Computed values

Q: What does r²SCAN+rVV10 give for a bilayer of SnSSe (Se-Sn-S from the bottom) on SnS2 midway between AbC AcB and AbC BaC stacking (sites lettered from the bottom, anions in capitals, strained to a common lattice) (remark: not checked against measurements)?
A: The total energy relative to the AbC AcB stacking is 16.64 meV per unit cell, the d_int (distance between the layers' facing atomic planes) is 3.251 Å and the Δφ (electrostatic potential in vacuum, above minus below) is -267.1 mV.

Q: What does LDA give for a vertically stacked bilayer of HfSSe over ZrS2 (HfSSe ordered Se-Hf-S from below) in AbC CbA stacking (stacking written from the bottom layer up, anion sites capitalized, lattice mismatch fully accommodated by strain) (remark: not checked against measurements)?
A: The total energy relative to the AbC AcB stacking is 57.35 meV per unit cell, the d_int (distance between the layers' facing atomic planes) is 3.409 Å and the Δφ (electrostatic potential in vacuum, above minus below) is 174.7 mV.